{"formula": "Ge2 Mg1 Y2", "sg": "Cmmm", "xc": "DFT-r2SCAN", "density [g/cm³]": 4.96, "energy above competing phases [meV/atom]": 178, "cohesive energy [eV/atom]": 4.24, "states at Fermi level [per eV per atom]": 0.33}
{"formula": "Ca14 Cd1 Hg1 O16", "sg": "P4/mmm", "xc": "an optimally tuned hybrid with spin-orbit coupling", "theoretical band gap [eV]": 3.6}
{"formula": "Ga1 N1 Sc3", "sg": "Pm-3m", "xc": "DFT-PBEsol", "net moment [μB per atom]": 0.0}
{"formula": "(111)-oriented Co7 Si16 Zn1 surface", "sg": "Fm-3m", "case": "spin-unpolarized", "xc": "DFT-r2SCAN", "surface energy [J/m²]": 1.5}
{"formula": "Lu2 O5 Zr1", "sg": "Cmcm", "xc": "a search for hops corrected in HSE06 (with a learned potential, which alone relaxed some or all structures)", "remark": "here with no correction for the supercell's size", "migration barrier for O by vacancies in all three directions, by HSE06 [eV]": 2.08}
{"formula": "Cr2 Li3 Mn1 O6", "sg": "P-1", "xc": "r2SCAN+U", "density [g/cm³]": 4.29, "energy above competing phases [meV/atom]": 13}
{"formula": "Mn1 Zn5", "sg": "Cmmm", "xc": "DFT-r2SCAN", "energy of formation [eV per atom]": -0.1}
{"formula": "(100)-oriented Hf1 O1 Zr3 surface", "sg": "Pm-3m", "xc": "DFT-r2SCAN", "surface energy [J/m²]": 1.6}